According to rev-vdW-DF2, dissociation of adsorbed CH3CHNCH3 into CH3CNCH3* and H* on Al-terminated NiAl(100) (remark: not checked against measurements) has a reaction energy at infinite separation of the adsorbed species of -0.19 eV.
According to DFT (r2SCAN), Ir at the Σ19 (116)[1-10] symmetric tilt grain boundary in bcc Mo (one solute atom per 0.61 nm²) (remark: not checked against measurements) has a solute segregation energy at the fracture surface, lowest-energy site of both surfaces, relative to a substitutional site in bulk Mo (negative means attraction to the surface) of -1.30 eV.
According to hybrid DFT (HSE06), the B_{Si}-N_{O} complex in N2OSi2 (Cmc21) (charge 0, spin 1, about C1 symmetry, nucleus: N with 3 Si at 1.71 to 1.73 Å, 2.79 Å from the atom with the most spin) has an a_iso(¹⁴N) of 2.65 MHz, a dipolar hyperfine coupling T of ¹⁴N (A∥ = A_iso + 2T) of 1.16 MHz, an e²Qq/h (¹⁴N) of -2.18 MHz, an asymmetry of the EFG tensor of 0.11, an integrated spin magnetization in the atom's Voronoi volume of 0.038 electrons and a site-projected net spin of s character (PAW sphere) of 0.002 electrons.
At the r2SCAN+rVV10 on r2SCAN geometries level, brittle cleavage along a (0001) sheet of Ga solutes occupying Ru lattice sites in Ru (P63/mmc) (Ga coverage 3.95 atoms nm⁻² or 1 per 4 primitive 1×1 cells, no net cell charge, cleavage through a 2.13 Å interlayer gap) (remark: the same calculation in r2SCAN missed its lab check; r2SCAN probably overstates the clean faces' magnetism) shows a change in relaxed work of separation per Ga atom (bulk-to-surface segregation energy, negative if embrittling) of -1.37 eV and a relative shift of the relaxed separation work from the pure-crystal value of -13.3 %.
According to r2SCAN+rVV10, polar orthorhombic (Pca21) Hf0.25Zr0.75O2 with Ba on 6.25% of the cation sites and compensating vacancies on 3.12% of the O sites (stress-free, one quasi-random Zr23Hf7Ba2O62 cell, lowest unconstrained path found for polarization reversal in 32 formula units) (remark: not checked against measurements) has a transition-state energy for polarization switching, relative to the initial polar state of 22.3 meV per formula unit.
At the LAK on r2SCAN geometries level, an O atom (bonded to 4 Zn at 1.95 to 2.06 Å) in amorphous In-Zn-O with In:Zn = 1:5 (defect-free, melt-quenched sample 5) (remark: such values missed their lab check; a learned potential made the glass) shows a ¹⁷O C_Q of -2.85 MHz.
At the r2SCAN + T-matrix and Boltzmann transport level, the point defect P_{Si} in β-N4Si3 (q = -3, P relaxed off-site to a vacancy–interstitial-like geometry, no electron–phonon scattering, defect density 1e20 cm⁻³) (remark: this method missed its lab check on dopants that give free carriers; the defect's scattering is probably a little low; may not be converged in the phonon mesh; this method makes the pure crystal's conductivity far too high) shows an in-plane (⊥ c) lattice thermal conductivity at 300 K of 70.1 W m-1 K-1 and a κL ∥ c at 300 K of 112 W m-1 K-1.
According to r2SCAN ΔSCF on r2SCAN+rVV10 geometries, a C atom (bonded to 3 H and C) of intact adsorbed EtSH on am-Ta2O5 with a surface OH concentration of 4.7 per nm² (coverage 0.79 × 10¹⁴ cm⁻²) (remark: its lab check passed, but had no case like this; one small patch, and a learned potential made the glass; the surface is metastable, as it has a lower form) has a BE(C 1s) relative to E_vac of the surface prior to adsorption (single-line experimental calibration) of 289.63 eV.
At the hybrid DFT (HSE06) level, interstitial O near the a-ZrO2/a-Al2O3 interface (2.7 Å from interface 1 inside amorphous Al2O3, coordinated by 1 Al + 1 O in the +2 charge state and by 2 Al + 1 Zr in the -2 state) (remark: one site in one model; its depth differs with its charge; this method missed its lab check) shows an isotropic HFCC (17O) of the atom with the largest spin population, charge state -1 of -56.3 MHz.
According to RPBE, an isolated Co adatom on Ir(111) under 3% biaxial tensile strain (remark: the same calculation in r2SCAN+rVV10 missed its lab check on metal adatoms) has an Eb of the adatom relative to the free atom (negative = bound) of -3.742 eV.
At the r2SCAN+rVV10 level, an ordinary near-interface As–As bond in Al2O3/GaAs(001) (As-terminated substrate) (1.0 Å into the GaAs from interface 1, the upper As-terminated (001) face of GaAs against Al2O3, total charge 0, reaction: among the atoms of As-As + HF, a step that breaks As-H and forms As-H) (remark: one path at one site in one model; a more direct path may be much lower; not checked against measurements) shows an ETS − EIS of 1.65 eV and an activation energy for the reverse reaction, Ea,r of 1.06 eV.
According to r2SCAN on r2SCAN+rVV10 geometries, a Pca2_1 Hf0.5Zr0.5O2 (010) slab in vacuum (6 cation layers) (polar axis c, Hf and Zr in alternate planes, 2×1 cell, bare, doped with 1 Ti for Hf per 53 Å² cell, dopants in the middle layers) (remark: not checked against measurements) has an energy of solution of rutile TiO2 with formation of monoclinic HfO2 of 0.017 eV per Ti and an absolute change in vacuum-level offset upon doping of 0.20 eV.
At the DFT (r2SCAN) level, an O atom (bonded to 1 In and 2 Ga; 2.69 Å from the defect) at interstitial H (charge -1; as H on metal; nearest metals Ga at 1.7 Å, In at 1.8 Å, Zn at 3.0 Å, In at 3.0 Å and Zn at 3.1 Å) in amorphous In-Ga-Zn-O (In:Ga:Zn = 2:1:2) (remark: such values missed their lab check; a learned potential made the glass; usually not the lowest form at this charge; includes a lasting rearrangement of the glass) shows a ¹⁷O C_Q of 5.20 MHz and an asymmetry ηQ of the quadrupole coupling tensor of 0.46.
At the hybrid DFT (HSE06) level, the Ag_{Zn}-In_{Zn} complex in OZn (charge +1, spin 1/2, about C1 symmetry, nucleus: O with 3 Zn at 1.93 to 1.99 Å and 1 Ag at 2.07 Å, 2.07 Å from the atom with the most spin) shows a ¹⁷O isotropic hyperfine coupling constant of -22.3 MHz, a ¹⁷O anisotropic hfi parameter (A∥ − a)/2 of -24.6 MHz, a ¹⁷O quadrupolar coupling constant CQ of -1.93 MHz, an asymmetry of the EFG tensor of 0.51, an integrated spin magnetization in the atom's Voronoi volume of 0.145 electrons and a site-projected net spin of s character (PAW sphere) of 0.004 electrons.
At the HSE06 on r2SCAN geometries level, a Ga atom (bonded to 4 O; 2.96 Å from the defect) at interstitial H (charge -1; as a hydroxyl; nearest metals Ga at 2.4 Å, Zn at 2.7 Å, Ga at 2.8 Å, Ga at 3.0 Å and Ga at 3.0 Å) in amorphous Ga-Zn-O with Ga:Zn = 2:1 (remark: such values missed their lab check; a learned potential made the glass; metals trap two of the electrons) shows a ⁷¹Ga quadrupole coupling C_Q (eQV_zz/h) of 11.5 MHz.
At the ωB97M-V/SMD//B3LYP-D4 level, F⁻-induced Sc–N bond scission in the ScN model cluster ScCl2(H2O)-NHSc(OH)2(H2O) in water (explicit solvation by 3 further H2O, 1 mol dm⁻³ etchant, mechanism in which the metal first coordinates the new ligand) (remark: this method missed its lab check; the change with temperature is unreliable; the metal has fewer neighbors than in many solids, so may react far more easily than its film; the metal may hold too few waters; ωB97M-V's barriers on metals are below measured ones; forms with a further bridge, which can be much lower, were left out) shows a largest free energy barrier at 80 °C measured from the reactants or any preceding minimum of 64.8 kJ/mol and a log10 of the per-bond transition state theory rate in s⁻¹ at 80 °C in 1 M etchant of 3.3.
At the LAK on r2SCAN geometries level, Zn2SnO4 (P4122) with 12.5% W substitution for Zn (3.1×10²¹ cm⁻³) (charge-neutral periodic doping, site bonded to 6 oxygen atoms, cell fixed to the undoped r2SCAN lattice, dopant site symmetry 2, no spin-orbit interaction) (remark: the same calculation in HSE06 missed its lab check) shows an optical m* for n-type carriers of 0.627 mₑ and a bare free-carrier plasmon energy of 2.61 eV.
At the DFT (r2SCAN) level, a freestanding 0.42-nm-diameter nanowire oriented along the [0001] direction of Al3Ni2 (P-3m1) (5-atom Al3Ni2 repeat unit, axial transport at 300 K) (remark: not checked against measurements; magnetic here, unlike the bulk, perhaps spuriously; another spin state competes) shows a ballistic conductance G with a rigid -0.2 eV shift of the Fermi level of 1.94 G₀, a ballistic conductance G with a rigid -0.1 eV shift of the Fermi level of 2.11 G₀, a ballistic conductance G with a rigid +0.1 eV shift of the Fermi level of 2.69 G₀ and a ballistic conductance G with a rigid +0.2 eV shift of the Fermi level of 2.86 G₀.
At the RPBE//rev-vdW-DF2 level, the elementary step Mo(NH3)(PF3)3* → Mo(PF3)3* + NH3* on the Mo/N termination of β-Mo2N(001) (remark: this method puts whole depositions too far uphill; the program warned about an electronic state) shows a reaction energy at infinite separation of the adsorbed species of -0.71 eV.
According to DFT (LDA), a perovskite superlattice with SrTiO3 and SrZrO3 layered parallel to the (001) plane (3:1 layering, zero stress, Pc, pc axes labelled a ≤ b) (remark: the same calculation in r2SCAN+rVV10 missed its lab check; the cell is polar, so this may be a frozen ferroelectric's response; its symmetry isn't settled; omits the quantum motion that keeps real SrTiO3 non-polar) has a frequency of the soft mode polarized along a of -12 cm⁻¹, a b-axis soft-mode frequency of -12 cm⁻¹, a frequency of the soft mode polarized along c of 87 cm⁻¹, a soft-mode fraction of the ionic dielectric tensor component ε_ion,aa of 0.73, a soft-mode fraction of the ionic dielectric constant along b of 0.73 and a soft-mode fraction of the ionic dielectric tensor component ε_ion,cc of 0.18.
According to HSE06 + transition-state theory with a kT/h prefactor, a near-interface dangling-bond defect on a Si atom bonded to three O atoms, in SiO2 on (001) silicon (model 2) (2.6 Å into the amorphous SiO2 from interface 1, total charge 0, reaction: Si-F + H2O → Si-OH + HF) (remark: one path at one site in one model; not checked against measurements) has a base-10 logarithm of the zero-point-corrected forward rate in s⁻¹ at 125 °C of -6.0, a base-10 logarithm of the zero-point-corrected forward rate in s⁻¹ at 400 °C of 2.0, a decadic logarithm of the ZPVE-corrected rate constant of the reverse reaction in s⁻¹ at 125 °C of 3.7 and a decadic logarithm of the ZPVE-corrected rate constant of the reverse reaction in s⁻¹ at 400 °C of 7.7.
At the RPBE//rev-vdW-DF2 level, the reaction C6H6* + O* → cyclo[CCHCHCHCHCH]* + OH* on Rh(100) shows an activation barrier from reactants adsorbed at infinite separation of 1.29 eV.
According to hybrid DFT (HSE06), the Ga_{Hf}-W_{Hf} complex in HfO4Zr (Pc) (polar orthorhombic phase, Hf and Zr in alternate (001) planes, charge -1, spin 1, about C1 symmetry, nucleus: W with 7 O at 1.99 to 2.30 Å, part of the defect and with the most spin) has an integrated spin magnetization in the atom's Voronoi volume of 1.511 electrons, a site-projected net spin of s character (PAW sphere) of 0.071 electrons, an integrated p spin density inside the atomic PAW sphere of 0.005 electrons, an atomic d spin population ρd (PAW sphere) of 1.449 electrons and a f-orbital spin population in the atom's PAW sphere of 0.001 electrons.
According to DFT (r2SCAN), an O atom (bonded to 4 In; 3.15 Å from the defect) at an O vacancy (charge +2; the missing O was bonded to 3 In; nearest metals In at 2.1 Å, In at 2.1 Å, In at 2.7 Å, Zn at 3.0 Å and In at 3.8 Å) in amorphous In-Zn oxide (In:Zn = 5:1) (remark: such values missed their lab check; a learned potential made the glass) has a ¹⁷O C_Q of 3.42 MHz and an asymmetry ηQ of the quadrupole coupling tensor of 0.62.
According to RPBE//rev-vdW-DF2, CH2CHCH2 adsorbed at 1.9 Cl nm⁻² precoverage on the Ni-terminated δ-Ni2Si(100) surface (axes b<a<c) (1.05 nm² of surface per periodic cell) (remark: the same calculation in rev-vdW-DF2 missed its lab check on clean surfaces) has an energy of formation from CH4(g) and H2(g) of 3.04 eV and a change in adsorption energy relative to the clean surface (positive = weaker binding) of 0.11 eV.
According to LAK on r2SCAN geometries, a Ga atom (bonded to 4 O; 3.18 Å from the defect) at interstitial H (charge +1; as a hydroxyl; nearest metals Ga at 2.5 Å, In at 2.9 Å, In at 2.9 Å, Ga at 3.0 Å and Ga at 3.2 Å) in amorphous In-Ga-O with In:Ga = 1:2 (remark: such values missed their lab check; a learned potential made the glass; the structure isn't a minimum in HSE06; the sign means little, as η is near 1) has a ⁷¹Ga quadrupole coupling C_Q (eQV_zz/h) of 17.5 MHz.
At the r2SCAN-D4//ωB97X-D3(BJ) level, the gas-phase dissociation MnCp(CO)(PH3) → MnCp(CO) + PH3 (remark: not checked against measurements; a ground state's spin is unsure) shows a BDE at 0 K of 1.03 eV.
According to r2SCAN+rVV10, the etch step (*Ge)2(*GeH)Si(OH) + H2O(g) + H2O(g) → (*Ge)(*GeH)Si(OH)2 + *GeH + H2O(g) (H2O breaking the Si-Ge back bond, with a second H2O as the proton's relay) on (100) surface of Si0.5Ge0.5 whose dimers each carry OH on silicon and H on germanium, on alternate sides of the row (Si center, neighbors before reaction O (1.66 Å), Ge (2.39 Å), Ge (2.39 Å) and Ge (2.46 Å), scission of the 2.39 Å bond, 1.22 nm² cell) (remark: this method missed its lab check on barriers; one random arrangement of the alloy) has an E_act (adsorbed reactants → TS) of 1.58 eV, a barrier height relative to the separated reactants of 0.22 eV and a backward barrier from the surface-bound products of 1.19 eV.
According to RPBE on rescaled r2SCAN geometries, a free-standing 0.57 nm thick (001) film of TaP (I41md) (4 atomic layers, unlike faces with the top one Ta-terminated, with 9 H atoms/nm² adsorbed in an ordered layer on the top face, 300 K, current along the more conductive in-plane <100> axis) (remark: not checked against measurements; the relaxation wasn't fully converged; functionals differ widely on its moments; another spin state competes) has a width-normalised ballistic conductance for a chemical potential shift of -0.2 eV of 4.54 G₀/nm, a width-normalised ballistic conductance for a chemical potential shift of -0.1 eV of 5.05 G₀/nm, a width-normalised ballistic conductance for a chemical potential shift of +0.1 eV of 3.94 G₀/nm and a width-normalised ballistic conductance for a chemical potential shift of +0.2 eV of 3.10 G₀/nm.
According to DD-PBE0 on HSE06 geometries, the Pt_{Si}-Li_{i} complex in Si (spin-1/2 center with charge 0 and roughly C1 symmetry) (remark: the ground state is unsure) has a total net spin on lithium atoms of 0.01 electrons, a total net spin on platinum atoms of 0.22 electrons and a total net spin on silicon atoms of 0.77 electrons.
At the r2SCAN+rVV10 on rescaled r2SCAN geometries level, the point defect S_{i} in Si2Ti (Fddd) (alternative low-energy site, S kicks out a host Si atom and occupies its site, coordinated by 5 Ti and 6 Si, 0.04 Å from the nearest ideal Si position, with host Si displaced off-lattice) (remark: not checked against measurements; the lowest interstitial has a host atom off its site, which may take a high barrier to reach) shows a ΔE without ZPE vs. the lowest-energy r2SCAN site (S next to 5 Ti and 4 Si, host Si off-lattice) of 0.08 eV.
At the r2SCAN+rVV10 level, the reaction P=O + H2 → P(H)-OH of one molecule with one P=O bond in borophosphosilicate glass with a 3:2:14 molar ratio of boron to phosphorus to silicon (model composition Si28B6P4O75) (at one 1.46 Å bond picked as typical, with the attacked P bonded to 4 O, and the double bond's O to 1 P) (remark: barely checked against measurements; the glass is a bond-switching model; probably about 0.2 eV too low, to judge by coupled cluster on molecules) shows a relative TS energy ΔETS (w.r.t. the gas-phase reactant and guest-free glass) of 2.13 eV and a ΔE‡ relative to the molecule's lowest minimum beside the bond of 2.23 eV.